Calculated properties

tetragonal CsLaSi2O6 (space group P4/mmm, #123) by HSEsol → calculated smallest direct gap 2.969 eV
IrNiPd4 (space group Amm2), -0.75% biaxial strain in the (001) plane by DFT (PBEsol) → lattice constant a 4.410 Å, lattice constant b 2.679 Å, lattice constant c 14.02 Å, density 13.56 g/cm³, mean distance to the nearest neighbour 2.661 Å, shortest distance from Ir to its first shell of neighbours 2.679 Å
ilmenite-type zinc metagermanate, -2.25% biaxial strain in (11-20), no Poisson relaxation by DFT (PBEsol) → calculated band gap 2.65 eV
tetragonal Sr4PbO5 (space group I4/mmm, #139) by DFT (PBEsol) → volume 17.0 Å³ per atom
SnSi8C (space group R3m), -2.4% uniaxial strain along [11-20] by HSE06 hybrid DFT → density of states within about 0.2 eV of the Fermi level 0.096 states/eV per atom, energy relative to the unstrained cell 3.960 meV/atom, uniaxial stress, positive in tension -3.058 GPa
hexagonal TiAuGa (space group P-6m2, #187) by AM05 → density of states within about 0.4 eV of the Fermi level 0.732 states/eV per atom
rhombohedral Li3CuCl4 (space group R3m, #160) by HSE06 hybrid DFT → calculated smallest direct gap 3.649 eV
monoclinic In2SeS (space group Cm, #8) by HSE06+D3 (remark: doubtful: it relaxed to a cell whose proportions differ from the given one's by over 8%) → calculated smallest direct gap 2.347 eV, shear modulus (Hill average) 14.58 GPa, Young's modulus (Hill average) 35.84 GPa, Poisson's ratio (Hill average) 0.229
monoclinic GeSi4C5 (space group Cm, #8) by TPSS (remark: doubtful: it includes the strain energy of another functional's geometry) → formation energy -0.24 eV per atom
triclinic C8H8O2Se2 (space group P-1, #2) by HSE06+D3 → volume 11.4 Å³ per atom
trigonal HfSn2S2Se4 (space group P3m1, #156) by r2SCAN+D3(BJ) → elastic constant C13 10.23 GPa, elastic constant C33 30.66 GPa, elastic constant C44 8.62 GPa, Poisson's ratio (Hill average) 0.238
Co2CrGaO6 (space group R3), +0.8% biaxial strain in the (0001) plane by DFT (PBEsol) → strain normal to the (0001) plane -0.857 %
tetragonal Fe2PtAgNi4 (space group P4/mmm, #123) by r2SCAN meta-GGA (remark: without LO-TO splitting) → highest zone-center phonon frequency 256 cm⁻¹
InF3 (space group R-3c), on the lattice of IrF3 by mBJ → calculated band gap 7.83 eV
tetragonal ZrNi2Si2 (space group I4/mmm, #139), sheared by +2.25% between the [100] and [001] axes by MACE-MPA-0 (machine-learned potential) → energy relative to the unstrained cell 2.190 meV/atom, shear stress 2.263 GPa
orthorhombic Sc5As4Te (space group Immm, #71) by PET-OMat-S (machine-learned potential) → formation energy -1.34 eV per atom
tetragonal BeGa2SiN4 (space group I-42m, #121) by DFT (PBEsol) (remark: without LO-TO splitting) → highest zone-center phonon frequency 782 cm⁻¹
tetragonal HfV4C4P (space group I4/mmm, #139) by SCAN+rVV10 → density of states within about 0.2 eV of the Fermi level 0.670 states/eV per atom
monoclinic C6H5ClN2O2 (space group Pc, #7), at a pressure of 0.5 GPa by revPBE0 → calculated band gap 2.93 eV
monoclinic C4Br2F6Te (space group C2/c, #15), at a pressure of 1.5 GPa by r2SCAN+rVV10 → mean electron effective mass 3.00 electron masses
PtNb2S6 (space group P1) by rev-vdW-DF2 → volume 19.3 Å³ per atom
Na2HgSnCl6 (space group R3) by r2SCAN meta-GGA (remark: without LO-TO splitting) → highest zone-center phonon frequency 235 cm⁻¹
monoclinic W2Co2NiRh (space group C2, #5) by DFT (PBEsol) → volume 12.5 Å³ per atom
Hf4SiC5 (space group R3m) by optB88-vdW → density of states within about 0.2 eV of the Fermi level 0.505 states/eV per atom